1. LaNi2Ge2 (I4/mmm), -1% uniaxial strain along [001]: PBEsol lattice constant a 4.167 Å, lattice constant c 9.688 Å, density 7.928 g/cm³, mean distance to the nearest neighbour 2.530 Å, shortest distance from Ni to its first shell of neighbours 2.364 Å, longest distance from Ni to its first shell of neighbours 2.364 Å; vs lab value: unstrained LaNi2Ge2 (CeAl2Ga2 type, I4/mmm): a = 4.187, c = 9.918 Å
2. AlBNP (P-6m2): PBE+D3(BJ) lattice constant a 3.161 Å, lattice constant c 6.477 Å, density 2.453 g/cm³, mean distance to the nearest neighbour 1.825 Å, shortest distance from P to its first shell of neighbours 1.825 Å, longest distance from P to its first shell of neighbours 1.825 Å